First-principles data

LAK on r2SCAN geometries predicts that a Zn atom (bonded to 4 O; 3.58 Å from the defect) at interstitial H (charge +1; as a hydroxyl; nearest metals Ga at 2.5 Å, Zn at 2.5 Å, Ga at 2.7 Å, Ga at 3.4 Å and In at 3.4 Å) in InGaZnO₄ (amorphous, quench rate = 270 K/ps) (remark: such values missed their lab check; a learned potential made the glass) has a ⁶⁷Zn C_Q of 41.1 MHz.

r2SCAN meta-GGA predicts that a Zn atom (bonded to 4 O at 1.98 to 2.16 Å) in amorphous indium zinc oxide with an atomic In:Zn ratio of 1:1 (quenched structure 3, no defects) (remark: such values missed their lab check; a learned potential made the glass) has a ⁶⁷Zn C_Q of 13.3 MHz and an EFG asymmetry parameter η of 0.36.